| Compound | Symmetry | Case | Theory | Remark | Result |
|---|---|---|---|---|---|
| Mg$_{3}$Y$_{4}$Ga | No. 123 | indium atom occupying a magnesium lattice site (In$_{Mg}$) (next to 6 Mg and 8 Y), substituted fraction x = 1/12 | r2SCAN+D3(BJ) | - | near-Fermi-level density of states (DOS, window half-width ≈ 0.4 eV) 0.772 states/eV per atom |
| Ca5Ag2Cd | Fmmm | In substituting for Ag, 1 in 8 | r2SCAN+SOC | - | near-Fermi-level density of states (DOS, window half-width ≈ 0.4 eV) 0.684 states/eV per atom |
| Nb$_{14}$WZn | No. 123 | neutral niobium vacancy (V$_{Nb}$) (site 3 of 5), 32-atom host supercell | optB88-vdW | - | near-Fermi-level density of states (DOS, window half-width ≈ 0.4 eV) 1.052 states/eV per atom |
| Sn$_{5}$Ge$_{7}$ | No. 8 | silicon atom occupying a germanium lattice site (Si$_{Ge}$) (site 2 of 7), Si doping level: 14.3% | PBEsol+SOC | - | near-Fermi-level density of states (DOS, window half-width ≈ 0.4 eV) 0.107 states/eV per atom |
| Y3Zn4Ga4 | C2/m | - | DFT (r2SCAN) | - | near-Fermi-level density of states (DOS, window half-width ≈ 0.4 eV) 0.237 states/eV per atom |
| copper | - | antimony on a lattice site (Sb$_{Cu}$), substituted fraction x = 1/27 | AM05 | doubtful | near-Fermi-level density of states (DOS, window half-width ≈ 0.4 eV) 0.324 states/eV per atom |
| Ta3MoS6Se2 | Imm2 | Sb substituting for S (site 2 of 3), 1 in 12 | r2SCAN+SOC | - | near-Fermi-level density of states (DOS, window half-width ≈ 0.4 eV) 0.492 states/eV per atom |
| NbSn$_{2}$S$_{5}$Se | No. 1 | indium atom occupying a tin lattice site (In$_{Sn}$) (next to 6 S), substituted fraction x = 1/8 | r2SCAN+D3(BJ) | - | near-Fermi-level density of states (DOS, window half-width ≈ 0.4 eV) 0.227 states/eV per atom |
| Ta$_{3}$V$_{4}$Sn | No. 123 | neutral tin vacancy (Vac$_{Sn}$), 32-atom host supercell | hybrid DFT (HSE06) | - | near-Fermi-level density of states (DOS, window half-width ≈ 0.4 eV) 0.857 states/eV per atom |
| CaTiSb2 | R3m | Ag substituting for Ca, 1 in 7 | DFT (PBEsol) | - | near-Fermi-level density of states (DOS, window half-width ≈ 0.4 eV) 0.505 states/eV per atom |
| HfZrSbAs | No. 164 | - | hybrid DFT (HSE06) | - | near-Fermi-level density of states (DOS, window half-width ≈ 0.4 eV) 0.239 states/eV per atom |
| La8RhGe5 | I-4 | neutral N interstitial, 28-atom cell | r2SCAN+SOC | - | near-Fermi-level density of states (DOS, window half-width ≈ 0.4 eV) 0.414 states/eV per atom |
| Ca$_{2}$MnPd$_{3}$As$_{4}$ | No. 115 | cadmium atom occupying a calcium lattice site (Cd$_{Ca}$), substituted fraction x = 1/8 | DFT (r2SCAN) | - | near-Fermi-level density of states (DOS, window half-width ≈ 0.4 eV) 0.377 states/eV per atom; near-E$_{F}$ spin polarization 12.88 %; highest spin magnetic moment among all atomic sites 4.077 μ_B |
| TiMoReS$_{6}$ | - | 2D sheet | optB88-vdW | - | near-Fermi-level density of states (DOS, window half-width ≈ 0.4 eV) 0.184 states/eV per atom |
| Ti6C5O | C2/m | neutral C vacancy (site 3 of 3), 36-atom cell | HISS | - | near-Fermi-level density of states (DOS, window half-width ≈ 0.4 eV) 0.189 states/eV per atom |
| Y$_{6}$In$_{2}$CO | No. 225 | neutral indium vacancy (V$_{In}$), 30-atom host supercell | DFT (PBEsol) | - | near-Fermi-level density of states (DOS, window half-width ≈ 0.4 eV) 0.641 states/eV per atom |
| Ta$_{3}$Nb$_{2}$TiC$_{6}$ | No. 2 | - | DFT (r2SCAN) | - | near-Fermi-level density of states (DOS, window half-width ≈ 0.4 eV) 0.325 states/eV per atom |
| Pt6AgIn | P4/mmm | neutral Pt-on-In antisite, 32-atom cell | r2SCAN+SOC | - | near-Fermi-level density of states (DOS, window half-width ≈ 0.4 eV) 0.851 states/eV per atom |
| Hf$_{6}$NiTe$_{2}$ | No. 157 | bromine atom occupying a tellurium lattice site (Br$_{Te}$), substituted fraction x = 1/6 | HSEsol | - | near-Fermi-level density of states (DOS, window half-width ≈ 0.4 eV) 0.500 states/eV per atom |
| La13Zn2 | P-1 | Cd substituting for Zn, 1 in 4 | SG4 | - | near-Fermi-level density of states (DOS, window half-width ≈ 0.4 eV) 1.438 states/eV per atom |
| Ti$_{2}$Pd$_{3}$ | No. 12 | aluminum atom occupying a palladium lattice site (Al$_{Pd}$) (next to 7 Pd and 5 Ti), substituted fraction x = 1/18 | HSEsol | - | near-Fermi-level density of states (DOS, window half-width ≈ 0.4 eV) 0.468 states/eV per atom |
| Pt$_{3}$In$_{2}$ | No. 194 | yttrium atom occupying a platinum lattice site (Y$_{Pt}$), substituted fraction x = 1/24 | DFT (r2SCAN) | - | near-Fermi-level density of states (DOS, window half-width ≈ 0.4 eV) 0.265 states/eV per atom |
| MgTa$_{3}$Fe$_{8}$ | No. 8 | neutral oxygen interstitial (O$_{i}$), 36-atom host supercell | DFT (r2SCAN) | - | near-Fermi-level density of states (DOS, window half-width ≈ 0.4 eV) 0.652 states/eV per atom; near-E$_{F}$ spin polarization 5.94 %; total spin moment per cell 45.96 μ_B; highest spin magnetic moment among all atomic sites 2.533 μ_B |
| Ta$_{3}$WSe$_{8}$ | - | neutral tantalum vacancy (V$_{Ta}$) (site 1 of 3) in a sheet, 36-atom host supercell | HSEsol | - | near-Fermi-level density of states (DOS, window half-width ≈ 0.4 eV) 0.325 states/eV per atom |